DFT results

monoclinic HfO2 (P21/c), C on O's site next to a vacancy of O, charge +1, spin 1/2, on the O site with 4 Hf at a mean 2.20 Å and the O site with 3 Hf at a mean 2.08 Å, about C1 symmetry, nucleus: Hf with 6 O at 2.05 to 2.23 Å and 1 C at 2.34 Å, 2.34 Å from the atom with the most spin
functional: DD-PBE0 on HSE06 geometries
remark: this charge is never the stable one; the isotropic part lacks core polarization
Hf-177 isotropic HFCC: 79.4 MHz
dipolar ¹⁷⁷Hf hyperfine coupling constant T (A∥ = a_iso + 2T): 12.3 MHz